Simulation summary

Calculations on the KCNSe (010) surface (space group P2₁/c, no. 14) (11.2 Å film) with LDA (remark: doubtful: it includes the strain energy of another functional's geometry) yield a surface energy γ of 0.16 J/m2.
With r2SCAN, we obtain for Po_S in In₂S₂Se (space group I4₁md, no. 109) (1 in 16) a substitution energy E_sub of 0.90 eV.
Calculations on the WTaN (10-10) surface (space group P31m, no. 157) (9.0 Å film) with r2SCAN yield a mean NN distance of 2.062 Å, a separation of the film's two opposite outermost atomic planes of 7.522 Å and a closest atom–atom distance of 1.978 Å.
Calculations on the CuScSrSeTe₂ (110) surface (space group Cmcm, no. 63) (11.9 Å film) with optB86b-vdW yield an ionization potential of 4.78 eV.
With HSE06, we obtain for the (10-11) facet of In₂Te₃ (diindium tritelluride) (space group R-3c, no. 167) (9.2 Å film) a calculated minimum direct energy gap of 1.186 eV. Experimentally, bulk In2Te3 (F-43m) has a smallest direct gap of 1.14 eV (298 K).
With r2SCAN, we obtain for Zn2CdHg4STe6 (space group Cm) an E_form of -0.34 eV atom⁻¹.
With MACE-MPA-0 (machine-learned potential), we obtain for ZnRuNi₅Hf (space group Amm2, no. 38) an E_form of -0.21 eV atom⁻¹.
Calculations on the PbBrI (010) surface (space group Pnma, no. 62) (11.2 Å film) with rMS-RPBEl (remark: doubtful: it includes the strain energy of another functional's geometry) yield a surface energy γ of 0.01 J/m2.
With r2SCAN, we obtain for a neutral C interstitial in TaRhNi2 (space group Amm2) (32-atom cell) a maximum displacement of a host atom from its unrelaxed position of 0.207 Å.
Calculations on AuCuCa₂ (space group Cmmm, no. 65) with r2SCAN yield a Debye temperature from elastic constants of 218.7 K.
With PBEsol, we obtain for Asᵢ (q = 0) in Ni₂AgAsO₆ (space group R3, no. 146) (40-atom cell) (remark: doubtful: the cell isn't fully relaxed) a total magnetic moment per cell of 6.78 μ_B and a largest single-site spin moment (m_max) of 1.414 μ_B.
Calculations on the Cu₃NiPt₂ (100) surface (space group C2/m, no. 12) (11.7 Å film) with HSE12s yield a calculated Eg of 0.00 eV.
Calculations on Ga₆PdRu₅ (space group Immm, no. 71) with PBEsol yield a calculated Eg of 0.00 eV.
With optB88-vdW, we obtain for a neutral Ag-on-Au antisite (13-fold site) in Au4Ag3Al (space group P4/mmm) (32-atom cell, from the pure elements) (remark: doubtful: it includes the strain energy of another functional's geometry) a formation enthalpy of 0.33 eV.
With PBEsol, we obtain for the (010) surface of LiO3 (space group Imm2) (5.0 Å film) a surface energy γ of 0.41 J/m2.
With AM05, we obtain for a neutral S-on-Pb antisite (site 4 of 4) in Pb7SnS8 (space group P4/mmm) (32-atom cell, from the pure elements) (remark: doubtful: the cell's symmetry or starting geometry may have kept it from a lower structure) a formation enthalpy of 3.91 eV.
With PET-OMat-S (machine-learned potential), we obtain for Ni₃RuSiGe (space group Pm, no. 6) a modulus of rigidity (Hill average) of 55.72 GPa, a polycrystalline Young's modulus (Hill) of 152.4 GPa, an ω_max(Γ) of the simulation cell of 394.0 cm⁻¹, a ΔE_mix vs. Pmc21 RuNi₃Ge₂ and Pmc21 RuNi₃Si₂ of 5.925 meV per atom, a Poisson's ratio from the Hill-averaged bulk and shear moduli of 0.367 and a longitudinal sound velocity vl (polycrystalline) of 5.565 km/s.
Calculations on V₂ZrCaO₈ (space group I-4m2, no. 119) with PBEsol yield an E_form of -2.89 eV atom⁻¹.
Calculations on the Zn₂PtCa (11-20) surface (space group R3m, no. 160) (6.5 Å film) with PBEsol yield an electron work function of 3.50 eV.
Calculations on Ge substituting for P (site 4 of 4) in In7P4As3 (space group P1) (1 in 8) with r2SCAN+SOC yield a calculated widest band gap in the vicinity of the Fermi level of 0.327 eV and a calculated energy of the lowest unoccupied state relative to the highest occupied state of 0.000 eV.
Calculations on Sr₂NH (strontium nitride hydride) (space group P-3m1, no. 164) with r2SCAN yield a calculated Eg of 2.02 eV.
With SCAN+rVV10, we obtain for Sb_Te in CuAuTeSe₃ (space group P2₁/m, no. 11) (1 in 4) (remark: doubtful: it includes the strain energy of another functional's geometry) a substitution energy E_sub of 0.70 eV.
With rev-vdW-DF2, we obtain for Rh₂TaMg (space group I4/mmm, no. 139) an average DOS within approximately ±0.2 eV of the Fermi level of 0.381 states/eV per atom and a mean carrier speed at the Fermi energy of 5.206 10⁵ m/s.
Calculations on Ti6Ir7Al16 (space group Fm-3m) with TM (remark: doubtful: it includes the strain energy of another functional's geometry) yield an E_form of -0.73 eV atom⁻¹.